The etch step (*Ge)GeBr3 + HCl(g) → *GeH + GeBr3Cl(g) (HCl breaking the last Ge-Ge back bond) on H-Ge(111) surface with each top Ge atom singly terminated (1.25 nm² surface cell) was studied in r2SCAN+rVV10, where its final-state length of the newly formed Ge–H bond equals 1.54 angstrom.